DFT results

hexagonal FeInO3, T/K = 600 by r²SCAN+U => frequency below which phonons contribute 50% of κ_L in 100 nm grains 122 1/cm, frequency below which phonons contribute 90% of κ_L in 100 nm grains 282 1/cm